| compound | space group | theory | remark | E_form [eV per atom] |
|---|---|---|---|---|
| In-Mg compound In2Mg | I4/mcm, #140 | DFT (r2SCAN) | - | -0.03 |
| rubidium palladium arsenide (Rb2PdAs2) | Cmcm, #63 | MACE-MPA-0 (machine-learned potential) | - | -0.51 |
| K2BaSrI6 | R3 | WC | doubtful: it includes the strain energy of another functional's geometry | -1.79 |
| CsSbSe2 | R3m, #160 | PET-OMat-S (machine-learned potential) | - | -0.66 |
| CsLiTeBr5Cl | P1, #1 | DFT (LDA) | - | -1.27 |
| zinc indium selenide (Zn3In2Se6) | R3, #146 | DFT (r2SCAN) | - | -0.77 |
| Al7As5Sb2 | I-4m2, #119 | PET-OMat-S (machine-learned potential) | - | -0.36 |
| calcium rhodium germanide (CaRh2Ge2) | I4/mmm, #139 | DFT (PBEsol) | - | -0.83 |
| ordered Hf0.5Ti0.5Ge | R-3m, #166 | PET-MAD-S 1.6 (machine-learned potential) | - | -0.59 |
| sodium palladium sulfide (Na2PdS2) | Cmc2_1, #36 | DFT (LDA) | doubtful: it includes the strain energy of another functional's geometry | -0.93 |
| HgZnSSe | R3m | r2SCAN+SOC | - | -0.54 |
| Ba2Ga3Sn | Pmm2 | DFT (PBEsol) | - | -0.56 |
| silver gold lead oxide (AgAuPbO2) | C2/c, #15 | LAK | doubtful: it includes the strain energy of another functional's geometry | -0.80 |
| Mn-Co-Ru-Bi compound Mn3CoRu5Bi3 | Imm2, #44 | hybrid DFT (HSE06) | - | -0.02 |
| Na2YAuI5Br | P1, #1 | DFT (PBEsol) | - | -1.26 |
| ordered Cd0.5Hg0.5S | Pmc2_1, #26 | AM05 | doubtful: it includes the strain energy of another functional's geometry | -0.35 |
| sodium indium chloride (Na3InCl6) | R-3, #148 | DFT (PBEsol) | - | -1.58 |
| Ta-Al-W compound Ta4AlW5 | P4/mmm, #123 | AM05 | doubtful: it includes the strain energy of another functional's geometry | -0.02 |
| Ti3C | Immm | DFT (r2SCAN) | - | -0.53 |
| RbBiSTe | R3m | DFT (LDA) | - | -0.73 |
| VPd2Ag | P4/mmm | hybrid DFT (HSE06) | - | -0.21 |
| hafnium titanium tungsten nitride (HfTiWN3) | I4mm, #107 | r2SCAN+SOC | - | -1.23 |
| Mg-Y-Au-Ga compound MgYAuGa | F-43m, #216 | MACE-MPA-0 (machine-learned potential) | - | -0.64 |
| Ba-Y compound BaY3 | P4/mmm, #123 | DFT (r2SCAN) | - | 0.18 |
| CaHfNi2 | P4/mmm | hybrid DFT (HSE06) | - | -0.26 |
| Ag2SiSe3 | C2/c, #15 | hybrid DFT (HSE06) | - | -0.26 |
| LaInSb2Te6 | Imm2 | optB86b-vdW | doubtful: it includes the strain energy of another functional's geometry | -0.37 |
| Mo-Ni compound MoNi | P4/nmm, #129 | RPA@r2SCAN | - | 0.10 |
| scandium silicide (Sc2Si) | P-3m1, #164 | r2SCAN+D3(BJ) | - | -0.21 |
| tungsten titanium molybdenum telluride (W2TiMoTe8) | Pmm2, #25 | rVV10 | - | -0.14 |
| ordered Mg0.8Hg0.2S | R3m, #160 | DFT (PBEsol) | - | -1.17 |
| Cd5HgSe2Te4 | C2, #5 | r2SCAN+D3(BJ)-ATM | - | -0.52 |